Simulation summary

Crystal & Space group & Case & Method & Remark & Result \\
\hline
hexagonal TaN & P$\bar{6}$2m, No. 189 & Ta-site Bi, most favorable crystallographically distinct site & r2SCAN & - & Bader charge on Bi 0.74 e; magnetic moment on the Bi atom 0 μ_B; V$_{rel}$ 6.8 Å3; shortest bismuth-nitrogen distance 2.28 angstrom; shortest bismuth-tantalum distance 2.96 angstrom \\
reaction Ru(tmm)(CO)3(g) + Al(CH3)3(g) → RuAl(s) + 2 CH3CCH(g) + 3 CO(g) + 3/2 H2(g) + CH4(g) & - & tmm: trimethylenemethane & ωB97M(2) with measured sublimation enthalpies and rev-vdW-DF2's formation energy of the solid & the same calculation in ωB97M-V missed its lab check & reaction enthalpy at 298 K 3.57 eV \\
hydroxylated wurtzite ZnO(10-10), with 3.0 terminal OH, 3.0 bridging OH and 3.0 H2O per nm² & - & etch step *Zn + *OH + HF(g) + H2O(g) → *Zn-F + H2O(g) + H2O(g) (HF turning OH into H2O, with H2O as the proton's relay), 1.34 nm² cell & transition-state theory on rev-vdW-DF2//r²SCAN+rVV10 & not checked against measurements; the products lie above the transition state & log₁₀[k(25 °C)/s⁻¹] for reaction from the adsorbed complex 8.9; log₁₀[k(250 °C)/s⁻¹] for reaction from the adsorbed complex 10.7; log₁₀[k(600 °C)/s⁻¹] for reaction from the adsorbed complex 11.7 \\
surface reaction SiH$_2$I$_2$* → SiH$_2$I* + I* over IrSi(011), Si-terminated, axes b < a < c, with a preadsorbed Si density of 7.6 per nm² & - & periodic surface cell of 1.57 square nanometres & rev-vdW-DF2 & this method missed its lab check on clean surfaces' barriers; the surface itself rearranges; DFT didn't follow the whole path & activation barrier for the back reaction starting from separately adsorbed products 1.17 eV \\
CHOH(ads) on Rh(211) with an initial EtCp coverage of 1.7 per nm² & - & periodic surface cell of 1.78 square nanometres & rev-vdW-DF2 & - & smallest bond length between C of the adsorbate and Rh of the surface 2.04 angstrom; d(C–H) in the adsorbate 1.11 angstrom; d(C–O) in the adsorbate 1.36 angstrom; d(O–H) in the adsorbate 1.00 angstrom \\
dimerized Si$_{0.5}$Ge$_{0.5}$(100)-(2×1) with all dimer atoms singly capped by fluorine & - & etch step F2(g) → F (on a further Ge and a further Si) + F (on the site's neighbour Si), with the surface's Ge-Si parted (the first reaction of F2 near the Ge-Si back bond of (*Ge)(*Si)(*SiF)GeF), at a site with one Ge that starts bonded to F at 1.75, Si at 2.40, Si at 2.47 and Ge at 2.44 Å, 1.22 nm² cell & RPBE//r²SCAN+rVV10 & r2SCAN+rVV10 missed its lab check on barriers; another bond may react more easily; one random arrangement of the alloy; the saddle may be that of another motion & activation energy from the adsorbed state -0.08 eV; ΔE‡ measured from the separated reactants 0.11 eV; reverse activation energy 5.87 eV; effective barrier (largest energy rise from an earlier to a later state along the pathway) 0.19 eV \\
non-crystalline Ga-Zn oxide of metal composition Ga:Zn = 1:5 & - & Zn atom (bonded to 3 O and 1 H; to 4 O without the defect; 1.66 Å from the defect) at an O vacancy holding one H (charge -1; as H on metal; the missing O was bonded to 5 Zn; nearest metals Zn at 2.0 Å, Zn at 2.0 Å, Zn at 2.2 Å, Zn at 2.4 Å and Zn at 2.5 Å) & r2SCAN & not checked against measurements; a learned potential made the glass; it may ionize in a larger cell; metals trap two of the electrons, and in HSE06 such forms are almost never as stable as charge +1; without the cell's charged background, about 0.2 eV higher per unit of positive charge; with the core hole its sign may differ & Zn 1s binding energy shift in the initial-state approximation, relative to the Zn mean in the pristine film 0.40 eV; change in the atom's initial-state Zn 1s binding energy on introducing the defect -0.13 eV \\
non-crystalline In-Zn oxide of metal composition In:Zn = 2:1 & - & 14 O atoms (those within 4 Å of the defect) at an O vacancy holding one H (charge -1; as H on metal; the missing O was bonded to 3 In and 1 Zn; nearest metals In at 1.9 Å, In at 2.1 Å, In at 2.6 Å, Zn at 2.7 Å and In at 2.9 Å) & r2SCAN & not checked against measurements; a learned potential made the glass; it may ionize in a larger cell; metals trap two of the electrons, and in HSE06 such forms are almost never as stable as charge +1; without the cell's charged background, about 0.2 eV higher per unit of positive charge & mean initial-state ΔE$_B$(O 1s) relative to the same atoms with no defect -0.08 eV \\
amorphous indium germanium oxide (In:Ge = 5:1 in atomic ratio) with interstitial hydrogen & - & mean value over samples & r²SCAN + transition-state theory & a learned potential made the glass; the activation energy is too high, to judge by measurements on In-Ga-Zn oxides & log10 D$_{eff}$ [cm²/s] (T = 100 °C, E$_F$ = CBM, trapping at q = -1) -16.9; log10 D$_{eff}$ [cm²/s] (T = 200 °C, E$_F$ = CBM, trapping at q = -1) -13.8; log10 D$_{eff}$ [cm²/s] (T = 300 °C, E$_F$ = CBM, trapping at q = -1) -11.7; log10 D$_{eff}$ [cm²/s] (T = 400 °C, E$_F$ = CBM, trapping at q = -1) -10.3 \\
reaction Mo(cyclo[CCHCHCHCHCH])* → Mo* + cyclo[CCHCHCHCHCH]* on Mo/Si-terminated tetragonal MoSi2(110) & - & - & harmonic transition-state theory on r²SCAN+rVV10//rev-vdW-DF2 & the same calculation in rev-vdW-DF2 missed its lab check on barriers; DFT didn't follow the whole path & log10 of the forward rate constant in s⁻¹ at 200 °C -3.4; log10 of the forward rate constant in s⁻¹ at 300 °C -0.6; log10 of the forward rate constant in s⁻¹ at 400 °C 1.4; 300 °C reverse rate constant per site at unit coverages, log10(k/s⁻¹) 11.5 \\
bare monoclinic HfO2(001) & - & ordered monolayer of the carboxylic acid C12H25NO2 (R-COOH → RCOO* + H*, R = 11-aminoundecyl, H* on a surface anion) & BEEF-vdW on rev-vdW-DF2 geometries & this kind of calculation missed its lab check; at one density or more, includes a rearrangement of the surface & surface density that minimises the energy per molecule, of the two values 2.53 and 3.79 2.53 molecules/nm² \\
NH$_2$ on the clean SrO-terminated tetragonal SrTiO$_3$(001) surface & - & molecular adsorption, coverage 0.83 nm⁻² & r²SCAN+rVV10 & the real surface's reconstruction is left out & shortest N_ads–Sr_surf bond distance 2.61 angstrom; largest N-H bond length change upon adsorption -0.008 angstrom \\
amorphous In-Ga-Zn-O (In:Ga:Zn = 2:1:2) & - & O atom (bonded to 2 In and 2 Zn; to 1 In and 2 Zn without the defect; 2.98 Å from the defect) at an O vacancy (charge +2; the missing O was bonded to 1 In and 3 Zn; nearest metals Zn at 1.9 Å, Zn at 2.4 Å, Zn at 2.4 Å, In at 2.6 Å and Zn at 3.1 Å) & LAK on r²SCAN geometries & such values missed their lab check; a learned potential made the glass & oxygen-17 quadrupolar coupling C_Q -2.66 MHz \\
bare Mo(110) & - & band of the antisymmetric deformation of CH3 bonded to Ga and Mo (the lower in wavenumber of 2 such; one mode per cell) at the reacting site after the step GaMe3 → GaMe2* + Me*, 1.1 nm² cell & PBEsol & not checked against measurements; the product may have lower forms & integrated IR absorption intensity per cell, polarised along the surface normal 0.0 km/mol \\
BP & F-43m & in shear on (111) along [1-10], other stresses relaxed & r2SCAN & this method missed its lab check & ideal shear strength τ$_{max}$ (first peak of true stress vs. strain) 30.5 GPa; ratio of ideal shear strength to shear modulus 0.192 \\
hexagonal Ru & P6$_3$/mmc, No. 194 & isolated 1.17 nm thick (10$\bar{1}$0) slab, 10 atomic planes, Ru termination top and bottom with bulk-truncated d$_{12}$ = 0.78 Å, ordered H adsorption on the top side, coverage 8.7 atoms/nm², 300 K, I ∥ [1$\bar{2}$10] & RPBE on rescaled r²SCAN geometries & not checked against measurements; functionals differ widely on its moments & ballistic electrical conductance per unit transverse length 18.5 G₀/nm; Sharvin conductance per unit cross section G$_{Sh}$/A 1.21 ×10¹⁵ S/m²; ballistic conductance per unit area normalised by its bulk value 0.842; ratio of electrical conductivity to that of the bulk for a common constant relaxation time 0.587; percentage of ballistic conductance carried by majority-spin electrons 51 %; ballistic conductance normalised by that of the bare film for the same transport direction 0.903 \\
Os & P63/mmc & Pt on Os's site at the I2 stacking fault on (0001) & PBEsol on r²SCAN geometries & not checked against measurements; the reference site may not be converged & E$_{seg}$ at the site nearest the fault plane, negative for binding -0.446 eV \\
wurtzite GaN & P63mc & Mn on Ga's site next to P on N's site, charge +1, Cs but nearly C3v symmetry, local vibrational mode: the highest of 3, mainly a stretch of Mn-P, in a phonon gap & HSE06 at r²SCAN's lattice & its lab check passed, but had no case like this & ω$_{harm}$ 444 cm⁻¹ \\
antipolar orthorhombic (Pbca) Hf0.5Zr0.5O2 with Mg on 3.12% of the cation sites and compensating vacancies on 1.56% of the O sites & - & clamped to the polar phase's (001) plane at +1% biaxial strain, in its own lowest orientation, one quasi-random Zr16Hf15MgO63 cell & r²SCAN+rVV10 & - & average effective coordination number of Mg 5.9; average length of bonds to Mg 2.137 angstrom; average effective coordination number of Hf 6.7; average length of bonds to Hf 2.132 angstrom; average effective coordination number of Zr 6.8; average length of bonds to Zr 2.153 angstrom \\
zircon-type HfSiO$_4$ & - & N–P complex (N$_{O}$–P$_{Si}$), charge +1, Cs symmetry, local vibrational mode: the only one & HSE06 at r²SCAN's lattice & its lab check passed, but had no case like this; may lie within the host's longitudinal optical band & ω$_{harm}$ 1145 cm⁻¹ \\
the gas-phase abstraction Zn(CH3)2 + O → Zn(CH2)(CH3) + OH & - & - & ωB97M-V//ωB97X-D3(BJ) & this method missed its lab check on activation energies; the saddle lies below the separated products & enthalpy barrier at 298 K with respect to the free reactants on the triplet potential energy surface -49.6 kJ mol⁻¹ \\
4H-SiC & - & Si-site Fe, hexagonal Si site, spin moment 4 μB in charge state 0 and 5 μB in charge state -1 & HISS & such values missed their lab check & emission bandwidth at 0 K for electron capture by a center of charge 0 0.39 eV; photoluminescence linewidth at 0 K for recombination of a valence-band hole with the defect in charge state -1 0.37 eV \\
a Si dangling bond (backed by two Si and one O) near the interface of HfO2 on Si(001) & - & 0.6 Å into the Si from interface 2, the lower (001) face of Si against HfO2, total charge 0, reaction: among the atoms of Si• + HF, a step that breaks Hf-F and O-Hf and forms Si-F & LC-ωPBE & one path at one site in one model; a more direct path may be much lower; not checked against measurements & energy at the top of the minimum-energy path relative to the unreacted neutral dangling bond and isolated HF 0.07 eV \\
amorphous In-Ga-Zn-O (In:Ga:Zn = 1:1:2) & - & Ga atom (neighbours O at 1.81, 1.82 and 1.86 Å; nearest metal Ga at 2.85 Å; 1.98 Å from the defect) with the most spin in its sphere at an O vacancy with one H 3.4 Å away (charge 0; as H on metal; the missing O was bonded to 2 Ga and 1 Zn; the metals nearest to the vacant site are Ga at 1.3 Å, Ga at 2.0 Å, Zn at 2.6 Å, Zn at 3.1 Å and Zn at 3.4 Å) & r2SCAN & not checked against measurements; a learned potential made the glass; this method's Ga and In couplings were 30 to 70% too small in two measured radicals; the isotropic part lacks core polarization; this form is never the stable one in HSE06 & ⁶⁹Ga isotropic hyperfine coupling constant 1064 MHz; smallest-magnitude principal value of the ⁶⁹Ga hyperfine tensor 998 MHz; ⁶⁹Ga hyperfine principal value (intermediate in magnitude) 1001 MHz; principal ⁶⁹Ga hyperfine coupling constant of largest magnitude 1193 MHz \\
elementary step SiH$_2$I$_2$* → SiHI$_2$* + H* on the Si termination of Mo$_3$Si(110) at 8.9 nm⁻² Cl precoverage & - & periodic surface cell of 1.35 square nanometres & optB88-vdW//rev-vdW-DF2 & the same calculation in rev-vdW-DF2 missed its lab check on clean surfaces' barriers; it may split as it lands; the barrier may be too high, as the path starts above the reactants' lowest state; the surface itself rearranges; the layer rearranges into a higher form than its reference, and a lower one may exist & activation energy from the adsorbed reactant 2.73 eV \\
non-crystalline In-Ga oxide of metal composition In:Ga = 1:1 & - & Ga atom (bonded to 4 O; 3.35 Å from the defect) at an O vacancy holding one H (charge -1; as H on metal; the missing O was bonded to 3 In and 1 Ga; nearest metals Ga at 1.5 Å, In at 2.4 Å, In at 2.4 Å, In at 2.5 Å and Ga at 3.6 Å) & HSE06 on r²SCAN geometries & such values missed their lab check; a learned potential made the glass; it may ionize in a larger cell; metals trap two of the electrons, and in HSE06 such forms are almost never as stable as charge +1 & C_Q (e²qQ/h) of ⁷¹Ga 10.7 MHz \\
one Ga atom filling a single Ti vacancy 1.1 Å beneath the Si/Ti-terminated (0001) facet of Ti$_5$Si$_3$ & - & - & rev-vdW-DF2 & this method missed its lab check on pure metals & E$_{form}$(Ga_Ti) with respect to GaH$_3$(g) − 3/2 H$_2$(g) and solid Ti 0.00 eV \\
amorphous In-Ga-Zn-O (In:Ga:Zn = 3:2:1) & - & In atom (bonded to 5 O; 3.04 Å from the defect) at interstitial H (charge +1; as a hydroxyl; nearest metals In at 2.6 Å, In at 2.6 Å, Ga at 2.6 Å, Ga at 2.7 Å and In at 3.0 Å) & r2SCAN & such values missed their lab check, which had only other elements; a learned potential made the glass & indium-115 quadrupolar coupling C_Q 232 MHz; EFG asymmetry parameter η 0.78 \\
amorphous In-Ga-Zn-O (In:Ga:Zn = 1:3:6) & - & In atom (bonded to 6 O; to 5 O without the defect; 3.30 Å from the defect) at an O vacancy holding one H (charge -1; as H on metal; the missing O was bonded to 1 Ga and 3 Zn; nearest metals Ga at 1.8 Å, Zn at 2.0 Å, Zn at 2.0 Å, Zn at 2.6 Å and In at 3.3 Å) & r2SCAN & not checked against measurements; a learned potential made the glass; it may ionize in a larger cell; metals trap two of the electrons, and in HSE06 such forms are almost never as stable as charge +1; without the cell's charged background, about 0.2 eV higher per unit of positive charge; with the core hole its sign may differ & In 1s binding energy shift in the initial-state approximation, relative to the In mean in the pristine film -0.67 eV; change in the atom's initial-state In 1s binding energy on introducing the defect -0.63 eV \\
β-Si3N4(0001) with 6.0 NH2 and 6.0 NH per nm² & - & band of the antisymmetric N-H stretch of NH2 bonded to Si (one mode per cell) at the reacting site after the step N-H* + HfCl4 → N-HfCl3* + HCl, 1.5 nm² cell & rev-vdW-DF2 & such values missed their lab check in r2SCAN+rVV10; the product may have lower forms & harmonic vibrational wavenumber ν̃ 3526 cm⁻¹ \\
monoclinic Al$_7$BN$_8$ & Cm, No. 8 & B-site Ni, chemically ordered alloy & r2SCAN & - & nickel Bader net charge at a total defect charge of +1 1.20 e; nickel Bader net charge at a total defect charge of 0 1.20 e; nickel Bader net charge at a total defect charge of -1 1.03 e; nickel Bader net charge at a total defect charge of -2 0.55 e \\
SiCO glass without hydrogen (carbon content 9 at.%, represented by Si$_{42}$C$_{10}$O$_{64}$) & - & reaction Si-C + CH3OH → Si-OCH3 + H-C of one molecule with one Si-C bond, site-averaged over 3 representative bonds & r²SCAN on r²SCAN+rVV10 geometries & the same calculation in r2SCAN+rVV10 missed its lab check on reaction energies; the glass is a bond-switching model & reaction energy ΔE referenced to the isolated molecule and the bare glass, negative if favorable 1.08 eV \\